Computed values

Calculations on an O atom (bonded to 2 In and 1 Ga; 2.68 Å from the defect) at an O vacancy holding one H (charge +1; as H on metal; the missing O was bonded to 1 In, 1 Ga and 1 Zn; nearest metals Ga at 2.0 Å, Zn at 2.0 Å, In at 2.5 Å, Zn at 3.2 Å and In at 3.4 Å) in amorphous InGaZnO4 with HSE06 on r2SCAN geometries (remark: such values missed their lab check; a learned potential made the glass) yield a C_Q (e²qQ/h) of ¹⁷O of 4.81 MHz.

Calculations on an O atom (bonded to 4 In; 3.35 Å from the defect) at an O vacancy (charge 0; the missing O was bonded to 1 In, 1 Ga and 1 Zn; nearest metals Zn at 1.5 Å, Ga at 1.7 Å, In at 2.1 Å, Ga at 2.9 Å and Zn at 3.5 Å) in amorphous mixed oxide of indium, gallium and zinc in the atomic proportions 2:1:1 with HSE06 on r2SCAN geometries (remark: such values missed their lab check; a learned potential made the glass) yield a C_Q (e²qQ/h) of ¹⁷O of -1.05 MHz.

Calculations on an O atom (bonded to 1 In and 2 Ga; 3.25 Å from the defect) (the lower in coupling of 2 such) at an O vacancy (charge +2; the missing O was bonded to 2 In and 1 Ga; nearest metals Ga at 2.0 Å, In at 2.0 Å, In at 2.9 Å, In at 3.4 Å and Ga at 3.5 Å) in amorphous mixed oxide of indium, gallium and zinc in the atomic proportions 1:2:1 with LAK on r2SCAN geometries (remark: such values missed their lab check; a learned potential made the glass; includes a lasting rearrangement of the glass) yield a C_Q (e²qQ/h) of ¹⁷O of 5.41 MHz.

Calculations on an O atom (bonded to 2 In and 2 Zn at 1.94 to 2.14 Å) in amorphous mixed oxide of indium, gallium and zinc in the atomic proportions 1:1:2 (defect-free, quenched sample 3) with r2SCAN with semicore states (remark: such values missed their lab check; a learned potential made the glass) yield a C_Q (e²qQ/h) of ¹⁷O of 2.65 MHz.

With r2SCAN with semicore states, we obtain for an O atom (bonded to 3 In and 1 Zn at 2.03 to 2.27 Å) in amorphous In-Zn oxide (In:Zn = 1:1) (defect-free, quenched sample 1) (remark: such values missed their lab check; a learned potential made the glass) a C_Q (e²qQ/h) of ¹⁷O of -2.11 MHz.